Task: estimate the optB86b-vdW on r2SCAN geometries result for Fe impurity in HfB2 [P6/mmm] (chemical potentials bounded by the elemental phases or spontaneous vacancy formation, competing compounds not considered) (remark: not checked against measurements; may not be converged with the cell's size; a moment differs between the k-meshes; this route is in doubt).
Answer: activation energy for interstitial diffusion at equilibrium under Hf-rich conditions, referenced to the most stable site 6.48 eV and activation energy for interstitial diffusion at equilibrium under B-rich conditions, referenced to the most stable site 8.07 eV

Task: estimate the RPBE on r2SCAN geometries result for dissolved Si in ZrC [Fm-3m] (rich limits set by the pure elements or spontaneous vacancies, ignoring other compounds) (remark: not checked against measurements).
Answer: activation energy for interstitial diffusion at equilibrium under Zr-rich conditions, referenced to the most stable site 5.28 eV and activation energy for interstitial diffusion at equilibrium under C-rich conditions, referenced to the most stable site 4.40 eV

Task: estimate the PBEsol on r2SCAN geometries result for Pd impurity in Ti2N [P4_2/mnm] (chemical potentials bounded by the elemental phases or spontaneous vacancy formation, competing compounds not considered) (remark: not checked against measurements).
Answer: activation energy for interstitial diffusion at equilibrium under Ti-rich conditions, referenced to the most stable site 1.51 eV and activation energy for interstitial diffusion at equilibrium under N-rich conditions, referenced to the most stable site 3.72 eV

Task: estimate the PBEsol on r2SCAN geometries result for Au impurity in TiB2 [P6/mmm] (chemical potentials bounded by the elemental phases or spontaneous vacancy formation, competing compounds not considered) (remark: not checked against measurements; may not be converged with the cell's size; this route is in doubt).
Answer: activation energy for interstitial diffusion at equilibrium under Ti-rich conditions, referenced to the most stable site 8.96 eV and activation energy for interstitial diffusion at equilibrium under B-rich conditions, referenced to the most stable site 10.00 eV

Q: What does optB86b-vdW on r2SCAN geometries give for Ga impurity in Ta2C [P-3m1] (chemical potentials bounded by the elemental phases or spontaneous vacancy formation, competing compounds not considered) (remark: not checked against measurements)?
A: The activation energy for interstitial diffusion at equilibrium under Ta-rich conditions, referenced to the most stable site is 5.48 eV and the activation energy for interstitial diffusion at equilibrium under C-rich conditions, referenced to the most stable site is 6.48 eV.

Q: What does PBEsol on r2SCAN geometries give for In impurity in WC [P-6m2] (chemical potentials bounded by the elemental phases or spontaneous vacancy formation, competing compounds not considered) (remark: not checked against measurements)?
A: The activation energy for interstitial diffusion at equilibrium under W-rich conditions, referenced to the most stable site is 9.90 eV and the activation energy for interstitial diffusion at equilibrium under C-rich conditions, referenced to the most stable site is 10.39 eV.

Q: What does DFT-r2SCAN give for Li impurity in RhSi [Pnma] (chemical potentials bounded by the elemental phases or spontaneous vacancy formation, competing compounds not considered) (remark: not checked against measurements)?
A: The activation energy for interstitial diffusion at equilibrium under Rh-rich conditions, referenced to the most stable site is 2.26 eV and the activation energy for interstitial diffusion at equilibrium under Si-rich conditions, referenced to the most stable site is 2.22 eV.

Q: What does DFT-r2SCAN give for V impurity in CoSi2 [Fm-3m] (chemical potentials bounded by the elemental phases or spontaneous vacancy formation, competing compounds not considered) (remark: not checked against measurements)?
A: The activation energy for interstitial diffusion at equilibrium under Co-rich conditions, referenced to the most stable site is 3.34 eV and the activation energy for interstitial diffusion at equilibrium under Si-rich conditions, referenced to the most stable site is 3.34 eV.